compound & space group & system & theory & remark & result \\
\hline
HfNb2Si2C5 & R3m & - & DFT-r2SCAN & - & density of states within about 0.2 eV of the Fermi level 0.347 states/eV per atom \\
Ga2SiS & No. 122 & - & DFT-PBEsol & doubtful: two programs disagree under PBEsol & mean lattice thermal conductivity at 300 K 17.21 W/(m K); lattice thermal conductivity across the c axis at 300 K 17.72 W/(m K); lattice thermal conductivity along the c axis at 300 K 16.17 W/(m K); mean lattice thermal conductivity at 300 K with a single isotope of each element 17.54 W/(m K) \\
Zr2TaNbO8F2 & P2 & +1.5% biaxial strain in the (001) plane & PET-OMAD-S (machine-learned potential) & - & lowest optical phonon at the zone centre (negative if imaginary) 97.04 cm⁻¹ \\
NaLi2InP2 & No. 164 & - & DFT-HSE06 & - & theoretical smallest direct gap 1.372 eV \\
Co3Al & No. 225 & - & OFR2 & - & volume 11.0 Å³ per atom \\
Pd5SiP & P4/mmm & - & PET-OMat-S (machine-learned potential) & - & shear modulus (Hill average) 53.71 GPa; Young's modulus (Hill average) 145.7 GPa; elastic constant C11 218.4 GPa; elastic constant C12 163.2 GPa; elastic constant C13 129.2 GPa; elastic constant C33 245.4 GPa \\
Hf2ZrSe4Te2 & No. 156 & - & rVV10 & without LO-TO splitting & highest zone-center phonon frequency 233 cm⁻¹ \\
cubic tin(IV) oxide & No. 205 & shear strain of +1.5% between the [110] and [001] directions & HISS & - & lowest optical phonon at the zone centre (negative if imaginary) 123.7 cm⁻¹ \\
GaAl2As2Sb & Pm & - & DFT-r2SCAN & - & mean electron effective mass 0.28 electron masses \\
SnWS2Te2 & No. 156 & - & DFT-HSE06 & doubtful: it includes the strain energy of another functional's geometry & formation energy -0.16 eV per atom \\
ordered MnGeS0.5Te1.5 & No. 160 & - & r2SCAN+rVV10 & not the ground state & net magnetic moment 1.25 μB per atom \\
C40 vanadium disilicide & - & +2% biaxial strain in (11-20), no Poisson relaxation & MACE-MPA-0 (machine-learned potential) & - & energy relative to the unstrained cell 16.53 meV/atom; mean in-plane stress, positive in tension 9.849 GPa \\
YRuIrSi2 & No. 119 & - & DFT-r2SCAN & - & resistivity at 300 K 10.9 μΩ cm \\
antiperovskite Sr3PbO & No. 221 & - & PBEsol+D3(BJ) & - & lowest optical phonon at the zone centre (negative if imaginary) 76.07 cm⁻¹ \\
CoRu3Sn8 & No. 89 & - & HSEsol & - & density of states within about 0.4 eV of the Fermi level 0.421 states/eV per atom \\
NbZr2SiC4 & No. 156 & - & DFT-r2SCAN & - & density 5.091 g/cm³; mean distance to the nearest neighbour 2.038 Å; lattice constant a 3.410 Å; lattice constant c 11.39 Å; mean distance from the Zr site to its 4 nearest neighbours 2.169 Å \\